monoclinic Ca₃Fe₂TiO₈ (P2₁, monoclinic) / DFT-HSE06 / computed smallest direct gap 3.55 eV
La3Zn3SbSi2O14 (P321) / DFT-r2SCAN / shear elastic modulus 41.4 GPa / Young's modulus E 111 GPa / negative ratio of transverse to axial strain 0.35 / ρ_calc 5.51 g/cm³ / bulk modulus B 118 GPa / Ranganathan–Ostoja-Starzewski anisotropy index 0.22
Zr8Al2C3N3 (P-3m1) / DFT-r2SCAN / computed band gap Eg 0.00 eV
tetragonal Ca₂Au₄Ga₃Al (P4̄m2, tetragonal) / DFT-r2SCAN / ⟨q_Bader⟩(Ca) 1.46 e / ⟨q_Bader⟩(Au) -1.40 e / ⟨q_Bader⟩(Ga) 0.35 e / ⟨q_Bader⟩(Al) 1.63 e
NaPd(SO4)2 (C2/m) / DFT-r2SCAN / max. atomic-sphere spin moment ms 0.62 Bohr magnetons
MgMnPt2 (I4/mmm) / DFT-r2SCAN / absolute value of the spin moment μS at the Mn site (SOC included) 4.09 Bohr magnetons
ScTi5 (P-62m) / DFT-r2SCAN / magnetization M 0.00 Bohr magnetons per atom
triclinic CePt₅Sb (P1̄, triclinic) / DFT-r2SCAN / magnetization M 0.00 Bohr magnetons per atom
hexagonal Nd₂Co₁₂P₇ (P6̄, hexagonal) / DFT-r2SCAN / Fermi-level density of states 0.38 per eV per atom
SrAg2HgBr6 (R3) / r²SCAN+rVV10 / electron effective mass mn* (density of states) 0.37 m_e / effective DOS Nc (T = 300 K) 5.6e+18 per cm³ / ΔE to next CB 1.97 eV / mh 1.5 m_e / mh* (DOS) 4.9 m_e / effective valence band density of states (300 K) 2.7e+20 per cm³
tetragonal MgMnGa₄Se₈ (P4̄, tetragonal) / r²SCAN+rVV10 / me* 0.43 m_e
orthorhombic FeCo₅Ni₁₂ (Cmmm, orthorhombic) / DFT-r2SCAN / net magnetization 1.25 T / spin polarisation at the Fermi level -66 %
monoclinic Fr₂BaNb₂O₇ (C2/m, monoclinic) / DFT-r2SCAN / effective hole mass parallel to a 2.1 m_e / hole eff. mass (b direction) 2.2 m_e
monoclinic Ba₂GaBiAs (P2₁/m, monoclinic) / r²SCAN+rVV10 / barycentre of the filled part of the Bi 6s band referenced to the Fermi energy -11.03 eV / n(Bi 6p) per atom summed over filled states 4.0 / barycentre of the filled part of the Bi 6p band referenced to the Fermi energy -2.32 eV / n(As 4s) per atom summed over filled states 1.7 / barycentre of the filled part of the As 4s band referenced to the Fermi energy -10.28 eV / n(As 4p) per atom summed over filled states 4.5
monoclinic BaAg₂PdF₆ (C2/m, monoclinic) / DFT-r2SCAN / formation energy relative to the convex hull 66 meV atom⁻¹ / cohesive energy 3.81 eV atom⁻¹ / ρ_calc 5.91 g/cm³
orthorhombic Na₃Y(CO₃)₃ (Ama2, orthorhombic) / r²SCAN + SOC / magnitude of the valence-band spin splitting 0.00 meV / magnitude of the conduction-band spin splitting 0.00 meV